First-principles data

rutile germanium oxide, Ti_i migration, q = +4 | HSE06 (remark: In r2SCAN a form with the displaced host atom further from the guest, or the host further rearranged, lies up to 0.3 eV below the lowest compact form) | [0 0 1] migration barrier: 0.91 eV
orthorhombic yttrium trifluoride, H_i migration, q = -1 | HSE06 (remark: this method missed its lab check) | 3D migration barrier: 0.46 eV
3C-silicon carbide, Pd_i migration, q = +1, unpaired electrons: 1 | HSE06 (remark: this method missed its lab check) | 3D migration barrier: 1.52 eV
AuRuSc2 (space group P4/mmm, tetragonal), vacancy-mediated Sc self-diffusion, path: the easiest | r2SCAN on a learned potential's paths | migration energy barrier: 0.99 eV
AlAs (space group F-43m), La migration by the vacancy mechanism, zinc-blende, on Al's site, paired with a vacancy of Al, charge -3 | r2SCAN | 3D migration barrier: 2.49 eV
rhombohedral lanthanum aluminum oxide, Ta_i migration, q = +2, unpaired electrons: 1 | HSE06 | 3D migration barrier: 1.44 eV
monoclinic zirconium oxide, Zn_i migration, q = +2 | RPA+ on r2SCAN's orbitals (remark: this method missed its lab check) | diffusion barrier in the (1 0 0) plane: 2.30 eV
bixbyite indium sesquioxide, vacancy-mediated Ge diffusion on the In sublattice, q = -2 | RPA+ on HSE06's orbitals (remark: this method missed its lab check) | 3D migration barrier: 2.18 eV
monoclinic hafnium dioxide, Sn_i migration, q = 0 | RPA+ on r2SCAN's orbitals (remark: this method missed its lab check) | [1 0 1] migration barrier: 2.26 eV
θ-aluminium oxide, Sb_i migration, q = +5 | r2SCAN | [0 1 0] migration barrier: 2.69 eV | upper-bound estimate of the (1 0 0) in-plane migration energy barrier: 3.34 eV | upper limit of the migration energy for three-dimensional diffusion: 3.50 eV
bulk 2H-molybdenum(IV) sulfide, C_i migration, q = 0 | r2SCAN | migration energy in the (0 0 1) plane: 2.16 eV | upper limit of the migration energy for three-dimensional diffusion: 2.71 eV
diamond-cubic silicon, Ca_i migration, q = +2 | RPA+ on HSE06's orbitals | 3D migration barrier: 1.66 eV